Computed values

We ran hybrid DFT (HSE06) on Hg<sub>2</sub>SSe [No. 115] (-0.5% uniaxial strain parallel to [001]) and found that its calculated bandgap energy is 0.00 eV.
We ran RPBE on RbLaHf<sub>2</sub>O<sub>6</sub> [No. 123] and found that its calculated bandgap energy is 3.32 eV.
When Cd6S2Se3Te [P31m] (-1.2% uniaxial strain along [0001]) is calculated with HSE06@PBE, the calculated bandgap energy is 1.67 eV.
We ran HSE06@PBE on talmessite (Ca<sub>2</sub>MgH<sub>4</sub>As<sub>2</sub>O<sub>10</sub>) and found that its calculated bandgap energy is 5.96 eV.
We ran WC on CdZnO2 [Cm] (+2.25% shear strain between [010] and [100]) (remark: doubtful: the gap is so narrow that the bands may be crossed or inverted) and found that its calculated bandgap energy is 0.07 eV.
We ran HSE06@PBE on In<sub>2</sub>GaAlO<sub>6</sub> [No. 146] (+3% biaxial (0001) strain at constant perpendicular cell length) and found that its calculated bandgap energy is 3.26 eV.
We ran DFT-PBEsol on CuAl [No. 187] (-0.75% uniaxial strain parallel to [0001]) and found that its calculated bandgap energy is 0.00 eV. Measurements on unstrained CuAl (body-centered orthorhombic) find a band gap of 0 eV (metallic, no gap).
We ran DFT-PBEsol on Sr<sub>2</sub>AlMnO<sub>5</sub>F [No. 47] (remark: not the ground state) and found that its calculated bandgap energy is 0.00 eV.
When PdReTe4 [P-3m1] is calculated with rev-vdW-DF2, the calculated bandgap energy is 0.00 eV.
When GeZrO<sub>3</sub> [No. 221] is calculated with HSE06@PBE, the calculated bandgap energy is 2.82 eV.
When Sc<sub>2</sub>InGaO<sub>6</sub> [No. 146] is calculated with GW (G0W0 from PBE), the calculated bandgap energy is 4.46 eV.
When AlB<sub>5</sub>As<sub>6</sub> [No. 6] is calculated with GFN1-xTB (tight binding), the calculated bandgap energy is 0.26 eV.
We ran DFT (r2SCAN) on face-centered cubic palladium (at p = 2.5 GPa) and found that its calculated bandgap energy is 0.00 eV. Measurements on Pd (Fm-3m) at ambient pressure find a band gap of 0 eV (a metal, no gap).
When W2IrPt [Pmm2] (+2% uniaxial strain along [010]) is calculated with DFT (r2SCAN), the calculated bandgap energy is 0.00 eV.
When a 2D sheet of WMoS<sub>4</sub> (+3% in-plane uniaxial strain perpendicular to the shortest lattice vector, other dimensions fixed) is calculated with DFT-PBE, the calculated bandgap energy is 1.57 eV.
When TaV<sub>4</sub>WC<sub>6</sub> [No. 174] (+1.6% (0001) biaxial strain) is calculated with r2SCAN+rVV10, the calculated bandgap energy is 0.00 eV.
When trigonal GST147 is calculated with HSE03 (remark: doubtful: the step to a band edge, which was taken from another method's bands, may not hold here), the calculated bandgap energy is 0.27 eV. Experiment gives GeSb4Te7 (amorphous) an optical gap of 0.5 eV (film, optical transmission).
When Fe3Pt2Ni3 [Pmmm] (+3% shear strain between [100] and [010]) is calculated with DFT (r2SCAN), the calculated bandgap energy is 0.00 eV.
When lutetium orthotantalate [No. 115] (fixed ScTaO<sub>4</sub> cell) is calculated with DFT-PBE, the calculated bandgap energy is 1.95 eV.
We ran WC on HfTi<sub>2</sub>VO<sub>8</sub> [No. 115] and found that its calculated bandgap energy is 0.00 eV.
We ran PBE+D3+SOC on Hg4SSeTe2 [Pm] (at 1.5 GPa) (remark: doubtful: so small a gap may close between the k-points) and found that its calculated bandgap energy is 0.05 eV.
We ran DFT (LDA) on Zn7SeSTe5 [Cm, monoclinic] and found that its calculated bandgap energy is 0.98 eV.
We ran DFT-PBE on InGaScAs<sub>3</sub> [No. 156] and found that its calculated bandgap energy is 0.18 eV.
We ran revPBE on Bi<sub>5</sub>SbSe<sub>4</sub>Te<sub>5</sub> [No. 8] and found that its calculated bandgap energy is 0.21 eV.
When Heusler MnRu2Si [Fm-3m] is calculated with RPBE, the calculated bandgap energy is 0.00 eV.
When CuTlF<sub>4</sub> [No. 166] is calculated with revTPSS, the calculated bandgap energy is 0.00 eV.
We ran DFT (r2SCAN) on TiMoC [No. 156] (+2.4% (10-10) biaxial strain) and found that its calculated bandgap energy is 0.00 eV.
We ran DFT-PBE on Hf<sub>3</sub>Zr<sub>2</sub>N<sub>5</sub> [No. 166] (-1% (0001) biaxial strain) and found that its calculated bandgap energy is 0.00 eV.
When CsCl-type CuZr (+1.5% (111) biaxial strain) is calculated with DFT-PBEsol, the calculated bandgap energy is 0.00 eV.
We ran r2SCAN+rVV10 on ZrTiTa<sub>2</sub>Ir<sub>4</sub>Si<sub>4</sub> [No. 6] (-3% biaxial (001) strain at constant perpendicular cell length) and found that its calculated bandgap energy is 0.00 eV.
When BaSrHfZrO<sub>6</sub> [No. 216] is calculated with RPBE, the calculated bandgap energy is 3.55 eV.
We ran PBE0@PBE on h-BN-type magnesium monoxide (at p = 8 GPa) and found that its calculated bandgap energy is 6.02 eV. Experiment gives MgO (rock salt, Fm-3m) at ambient pressure a band gap of 7.7 eV.